HSE06 on r2SCAN geometries predicts that a Zn atom (neighbours O at 1.89, 1.91, 1.93 and 2.08 Å; nearest metal Ga at 2.78 Å; 4.06 Å from the defect) at an O vacancy (charge +1; the missing O was bonded to 2 In and 1 Ga; nearest metals Ga at 1.8 Å, In at 2.0 Å, In at 2.5 Å, Ga at 3.5 Å and In at 3.5 Å) in a-InGaZnO₄ model prepared by cooling at 270 K/ps (remark: a learned potential made the glass; this form is never the stable one in HSE06) has a site-projected s spin magnetisation (PAW sphere) of 0.002 electrons, a p-projected spin density integrated over the atomic PAW sphere of 0.003 electrons and a d-orbital spin population in the atom's PAW sphere of 0.001 electrons.
r2SCAN ΔSCF on r2SCAN+rVV10 geometries predicts that a Hf atom (in Cl2Hf; bonded to 2 Cl, and to 4 O of the surface) of the adsorbed product of the step HfCl3* → HfCl2* + Cl* (earlier: HfCl4 dissociates at its bond to Cl) on bare anatase TiO2(101) (coverage 0.86 per nm²) (remark: not checked against measurements; the product may have lower forms; less sure for a transition metal in a compound) has a Hf 4f7/2 chemical shift referenced to the hafnium atom bonded to 4 Cl in the free HfCl₄ molecule of -2.02 eV, an initial-state part of BE(Hf 4f7/2) − BE(4f7/2 of Hf bonded to 4 Cl in HfCl₄ gas) of -0.68 eV and a core-hole screening part of the Hf 4f7/2 CLS relative to Hf coordinated to 4 Cl in an isolated HfCl₄ molecule of -1.34 eV.
r2SCAN+rVV10 gives one Ne atom in amorphous SiO₂ network averaging 1/6 OH group per Si atom (model stoichiometry Si₃₆O₇₅H₆) (deepest energy well in a single cell, centered 3.01 Å from the closest atom of the undisturbed matrix, with a closest contact of 3.01 Å between Ne and H) (remark: not checked against measurements; the glass is a bond-switching model) an E(host + dissolved gas) − E(host) − E(free gas) of -0.16 eV and a zero-point energy correction to the solution energy of 0.01 eV.
transition-state theory on rev-vdW-DF2//r2SCAN+rVV10 predicts that the reaction [C6H3N3]H* + RuO4 → [C6H3N3]ORuO2(OH)* at a full inhibitor layer of benzotriazole (bound by benzotriazole → C6H4N3* + ½ H2; 5.0 per nm²), less one molecule per cell, on bare TiN(100) (1.78 nm² cell, gas at 10 Pa) (remark: not checked against measurements; the adsorbed precursor is ionized, so this holds only at about one per cell; with estimated vibrations) has a log10 of the net rate per site in s⁻¹ at 150 °C, ignoring competing reactions of -4.8, a log10 of the net rate per site in s⁻¹ at 250 °C, ignoring competing reactions of -3.8 and a log10 of the net rate per site in s⁻¹ at 350 °C, ignoring competing reactions of -3.5.
optB88-vdW//r2SCAN+rVV10 gives tricarbonyl(trimethylenemethane)ruthenium adsorbed on a full inhibitor layer of methanesulfonic acid (bound by MeSO3H → CH3SO3* + ½ H2; 5.4 per nm²), less one molecule per cell, on clean copper (111) surface (slab cell with a surface area of 1.48 nm²) (remark: not checked against measurements; the reference layer relaxed to a lower form) an adsorption energy of the intact molecule, negative when bound of -0.75 eV.
DFT-r2SCAN predicts that a Zn atom (with a share of the trapped electrons; neighbours O at 1.98, 2.04 and 2.06 Å; nearest metal In at 2.61 Å; 3.67 Å from the defect) at an O vacancy holding one H (charge -1; as H on metal; the missing O was bonded to 3 In and 1 Zn; nearest metals In at 2.2 Å, In at 2.2 Å, Zn at 2.3 Å, In at 2.3 Å and Ga at 3.2 Å) in amorphous In-Ga-Zn-O (In:Ga:Zn = 4:2:3) (remark: a learned potential made the glass; it may ionize in a larger cell; metals trap two of the electrons, and in HSE06 such forms are almost never as stable as charge +1) has a defect-induced increase in the s-electron population of the atom's sphere of 0.08.
CCSD(T)//ωB97X-D3(BJ) gives the gas-phase dissociative electron attachment e⁻ + SeMeBr → SeMe + Br⁻ (remark: not checked against measurements) a thermochemical threshold Eth(0 K) of -1.12 eV.
RPBE ΔSCF on r2SCAN+rVV10 geometries gives a surface O atom (bonded to 3 Ir, and to Mg of the adsorbate; 0.1 Å above the adsorbate-free surface's top heavy atom) beside intact adsorbed MgCp2 on Ir(111), with a quarter layer of O in fcc hollows (2×2) (coverage 0.98 per nm²) (remark: its lab check passed, but had no case like this; partly dissociated, with a bond stretched by over 18%) an O 1s BE (vs. EF, one-point calibration to experiment) of 530.42 eV.
ωB97M-V/SMD//B3LYP-D4 gives aqueous-phase Si–Br bond cleavage by H2O in a SiH(SiH₃)₂–Br cluster representing silicon after halogen etching (associative route in pure H₂O, 3 explicit waters in addition to the reactants) (remark: this method missed its lab check; rough, as its top isn't a saddle) a free energy of activation ΔG_act (25 °C, max. rise from reactants or any prior minimum) of 22.8 kJ mol⁻¹ and a decadic logarithm of the Eyring–Polanyi rate per bond in s⁻¹ at 25 °C in neat water of 8.8.
ωB97M-V//r2SCAN+rVV10 with a CCSD(T) cluster correction gives the etch step (*O)Si(CH3)3 + HF(g) → *OH + SiF(CH3)3(g) (HF breaking the last Si-O back bond) on silylated alpha-cristobalite SiO₂ (101) surface, 2.4 O-SiMe3 and 2.4 OH per square nanometer (A = 1.63 nm² per surface cell) (remark: not checked against measurements) an adsorption energy E_ads prior to reaction, with negative values for exothermic adsorption of -0.49 eV, a ΔE_rxn (separated reactants → separated products) of -0.19 eV, a reaction energy with products still adsorbed, relative to the separated reactants of -0.79 eV and a reaction energy of the product desorption step of 0.60 eV.
ωB97X-D3(BJ) predicts that gaseous Ga(CF3)3⁺ (doublet, cation of: tris(trifluoromethyl)gallium) has a Hirshfeld atomic charge of Ga of 0.65 e, a least positive Hirshfeld charge on one trifluoromethyl ligand of 0.02 e, a most positive Hirshfeld charge on one trifluoromethyl ligand of 0.31 e, an unpaired spin population on gallium from Hirshfeld analysis of 0.15, a lowest Hirshfeld spin population on one trifluoromethyl ligand of 0.05 and a highest Hirshfeld spin population on one trifluoromethyl ligand of 0.75.
r2SCAN+rVV10 predicts that the band of the bend of OH bonded to two Al (the highest in wavenumber of 3 such; 6 modes per cell) at the reacting site before the step O-H* + Hf(MeCp)2Me(OMe) → O-Hf(MeCp)2(OMe)* + CH4 on hydroxylated (0001) surface of α-Al₂O₃ at a bridging OH coverage of 15.3 nm⁻² (A_cell = 1.4 nm²) (remark: not checked against measurements) has an infrared intensity I⊥ (per cell, field perpendicular to the surface plane) of 60 km/mol.
r2SCAN with HSE06 band edges gives substitutional Cr on the Sc site in ScAl₇N₈ in Cm (ordered phase of the alloy) (remark: a charge may not be stable; this method missed its lab check) a minimum stable charge q_min of -2 e.
CCSD(T)//ωB97X-D3(BJ) gives the gas-phase dissociative ionization e⁻ + Se(OH)(OEt) → Se(OH)⁺ + OEt + 2 e⁻ (remark: not checked against measurements; a structure keeps a stray imaginary mode) a thermochemical threshold Eth(0 K) of 11.66 eV.
r2SCAN+rVV10 gives single V atom on freestanding pristine monolayer 1T-HfS₂ (saddle-point geometry for through-sheet diffusion) (remark: the saddle is unconfirmed; an electronic state is unsure) a normal distance to the central plane of the 2D layer of 0.09 angstrom, a q_Bader(V) of 1.04 e, a local magnetic moment on the V atom from Hirshfeld partitioning of 1.77 μ_B, a net magnetic moment (spin) of 3 μ_B, a minimum V–S separation of 2.42 angstrom and a minimum V–Hf separation of 2.57 angstrom.
HSE06 ΔSCF gives an O atom (bonded to 1 H at 0.97 Å, 2 Zn at 1.99 to 2.02 Å and 1 In at 2.28 Å; bonded to the added H; 1.0 Å into the amorphous InGaZnO4 from the interface) at interstitial H (charge +1; 0.1 Å into the amorphous InGaZnO4 from the interface) in a stack of amorphous SiO₂ on an amorphous InGaZnO₄ substrate (structural model 2) (remark: atoms' shifts narrowly missed their lab check; one small model of the interface) a ΔBE(O 1s) vs. the interior mean of defect-free amorphous InGaZnO₄ of 2.71 eV.
HSE06 ΔSCF on r2SCAN+rVV10 geometries predicts that a surface Hf atom (bonded to 6 O, and to Cl of the adsorbate; 3.2 Å below the adsorbate-free surface's top heavy atom) beside intact adsorbed MoOCl4 on amorphous HfO₂ with 6.7 OH groups/nm² (areal coverage of 0.84 per square nanometer) (remark: its lab check passed, but had no case like this; one small patch, and a learned potential made the glass; at best metastable, as a reacted form is lower; a bond of the surface opens; less sure for a transition metal in a compound) has a Hf 4f7/2 core-level shift with respect to the substrate line of 0.62 eV.
r2SCAN-D4//ωB97X-D3(BJ) predicts that the gas-phase abstraction Cu(acac)2 + CH3 → Cu(CH3C(O)CHC(CH2)O)(acac) + CH4 (acac: acetylacetonate) (remark: the same calculation in ωB97M-V missed its lab check on transition metals' reaction enthalpies) has an enthalpy change from reactants to products at 298 K of -47.6 kJ mol⁻¹.
DFT-HSE06 predicts that oxygen vacancy near the a-HfO₂/a-Al₂O₃ interface (site with 2 Al and 1 Hf neighbors in amorphous Al₂O₃, 0.5 Å away from interface 2) (remark: one site in one model; a nearby site is lower; a lower state of another sort isn't counted; not converged with the cell's size; a lower structure may be missing; this method missed its lab check) has an Et − Ev (+2/0), a-HfO₂ of 2.93 eV, a CTL (+2/0) depth below the a-HfO₂ CBM of 2.62 eV, an Et − Ev (+2/0), a-Al₂O₃ of 2.70 eV and a CTL (+2/0) depth below the a-Al₂O₃ CBM of 2.73 eV.
DFT-r2SCAN gives an O atom (bonded to 3 In; 3.26 Å from the defect) at an O vacancy holding two H (charge 0; as two H on metals; the missing O was bonded to 3 In and 1 Zn; nearest metals In at 2.1 Å, In at 2.2 Å, Zn at 2.3 Å, In at 3.1 Å and In at 3.2 Å) in amorphous In-Ga-Zn-O (In:Ga:Zn = 10:1:1) (remark: such values missed their lab check; a learned potential made the glass) a NQCC C_Q for ¹⁷O of 3.76 MHz and an asymmetry parameter η of the electric field gradient tensor of 0.65.
RPBE//rev-vdW-DF2 gives the reaction CCCHO* + O* → CCCO* + OH* on the Ru(101̄5) surface (remark: not checked against measurements) an energy change of the surface reaction, each species adsorbed on its own of 0.11 eV.
transition-state theory on r2SCAN+rVV10 predicts that the reaction Si-O + NH3 → Si-NH2 + H-O of one molecule with one Si-O bond in organosilicate glass (SiCOH) with CH3/Si = 2/3 (Si₂₇C₁₈O₄₅H₅₄ model) (site selected as typical, Si–O distance 1.61 Å, first shell of 4 O for the attacked Si and 2 Si for the leaving O, Si–O–Si = 145°) (remark: not checked against measurements; the glass is a bond-switching model; no tunnelling or back reaction) has a log10 of the frequency factor in s⁻¹ at 900 °C, zero-point term included of 11.5.
DFT-r2SCAN predicts that a Ga atom (bonded to 5 O; to 4 O without the defect; 2.44 Å from the defect) at an O vacancy (charge +2; the missing O was bonded to 3 Ga; nearest metals Ga at 1.7 Å, Ga at 2.1 Å, Ga at 2.2 Å, Ga at 2.4 Å and Ga at 3.2 Å) in amorphous indium-gallium oxide (1:5 In:Ga) (remark: not checked against measurements; a learned potential made the glass; without the cell's charged background, about 0.2 eV higher per unit of positive charge; with the core hole its sign may differ) has a Ga 1s binding energy shift without final-state effects, relative to the Ga average in the defect-free film of -0.48 eV and an initial-state Ga 1s core-level binding energy shift relative to the same atom in the defect-free structure of -0.23 eV.
LAK on r2SCAN geometries predicts that an In atom (bonded to 4 O; to 5 O without the defect; 2.63 Å from the defect) at an O vacancy holding one H (charge +1; as H on metal; the missing O was bonded to 3 In and 1 Zn; nearest metals Zn at 1.9 Å, In at 2.2 Å, In at 2.3 Å, In at 2.7 Å and Zn at 3.6 Å) in amorphous In-Ga-Zn-O (In:Ga:Zn = 1:1:2) (remark: such values missed their lab check, which had only other elements; a learned potential made the glass; includes a lasting rearrangement of the glass) has a ¹¹⁵In quadrupole coupling C_Q (eQV_zz/h) of -350 MHz.
HSE06 (partly with r2SCAN force constants) + T-matrix and Boltzmann transport gives Zn on Cd's site in zinc-blende CdTe in F-43m (neutral, 1e20 defects/cm³) (remark: the same calculation in r2SCAN missed its lab check; a lower structure may have been missed; this charge state may not be the stable one) an average inverse phonon lifetime due to defects at 0.5 THz of 0.10 ns⁻¹, an average inverse phonon lifetime due to defects at 1 THz of 5.3 ns⁻¹ and an average inverse phonon lifetime due to defects at 1.5 THz of 29 ns⁻¹.
binary-encounter-Bethe (BEB) theory on Hartree-Fock orbitals with an ωB97M-V threshold gives gaseous HfCp(OMe)3 (name: (cyclopentadienyl)trimethoxohafnium) (remark: not checked against measurements; Hartree-Fock's electronic state may differ from DFT's) a k_ion (Maxwellian electrons, kBT = 2 eV) of 7.2e-16 m³/s, a k_ion (Maxwellian electrons, kBT = 3 eV) of 5.3e-15 m³/s, a k_ion (Maxwellian electrons, kBT = 5 eV) of 3.3e-14 m³/s and a k_ion (Maxwellian electrons, kBT = 10 eV) of 1.7e-13 m³/s.
DFT-r2SCAN predicts that Ru substituting for Al at the coincidence interface of RuAl(110) with Si-terminated 3C-SiC(111) (one antisite atom per 1.64 nm², 13:20 coincidence of surface cells, 16.1° rotation, SiC strained by 0.8% and -1.3%) (remark: this method missed its lab check; an idealized interface, with no sites tried inside the SiC; the host has moments that may be an artifact; includes a transfer of charge that parted faces wouldn't have) has a negative of the Rice–Wang embrittling potency for an antisite atom on the SiC fracture surface of 2.32 eV and a ΔW_sep per area (antisite on the SiC fracture surface) of 0.23 J/m².
transition-state theory on HSE06-D3(BJ)//r2SCAN+rVV10 (no better than guessing on published processes) predicts that the initial uptake of bis(cyclopentadienyl)dimethylhafnium with no inhibitor on Cu2O(100) with 5.6 bridging OH per nm² (a model of copper's native oxide) versus amorphous SiO2 with 4.1 OH per nm² (precursor at 10 Pa) (remark: r2SCAN+rVV10 missed its lab check on sticking probabilities; first steps on ideal surfaces, not a film's selectivity; one patch of a glass that a learned potential made; the slab has a lower form; this approach missed its lab check on selectivity) has a log₁₀ of the uptake-rate ratio of oxidized Cu to SiO₂ at 150 °C of -0.1, a log₁₀ of the uptake-rate ratio of oxidized Cu to SiO₂ at 250 °C of -0.8 and a log₁₀ of the uptake-rate ratio of oxidized Cu to SiO₂ at 350 °C of -1.6.
ωB97M-V//ωB97X-D3(BJ) gives the gas-phase ion-pair formation e⁻ + AlF2 → AlF⁺ + F⁻ + e⁻ (remark: not checked against measurements) a thermochemical threshold Eth(0 K) of 10.73 eV.
DFT-r2SCAN gives a Zn atom (bonded to 5 O; 3.50 Å from the defect) at interstitial H (charge +1; as a hydroxyl; nearest metals Ga at 2.4 Å, Zn at 2.4 Å, Ga at 2.6 Å, In at 2.9 Å and Ga at 3.1 Å) in amorphous In-Ga-Zn-O (In:Ga:Zn = 1:3:6) (remark: not checked against measurements; a learned potential made the glass; without the cell's charged background, about 0.2 eV higher per unit of positive charge; with the core hole its sign may differ) a Zn 1s binding energy shift without final-state effects, relative to the Zn average in the defect-free film of 0.56 eV and an initial-state Zn 1s core-level binding energy shift relative to the same atom in the defect-free structure of 0.04 eV.
PBE0-D3(BJ)/SMD//B3LYP-D4 predicts that the aqueous cleavage of the Si-N bond of Si(OH)3-N(SiH3)2 (a cluster model of silicon nitride) by water (helped by H3PO4) (3 further explicit waters, etchant at 1 mol/L, associative path) (remark: this method missed its lab check; ωB97M-V's Si-N barriers are far below those from measured etch rates) has a free energy of activation ΔG_act (25 °C, max. rise from reactants or any prior minimum) of 76.6 kJ mol⁻¹ and a log10 of the pseudo-first-order Eyring rate constant per bond in s⁻¹ at 25 °C and 1 mol/L etchant of -0.6.
harmonic transition-state theory on rev-vdW-DF2 gives the dissociation step *CCCC → *CCC + *C on the (110) facet of CoAl terminated by both Al and Co (remark: this method missed its lab check on barriers) a log10 of the forward rate constant in s⁻¹ at 200 °C of -3.1, a log10 of the forward rate constant in s⁻¹ at 300 °C of -0.3 and a log10 of the forward rate constant in s⁻¹ at 400 °C of 1.7.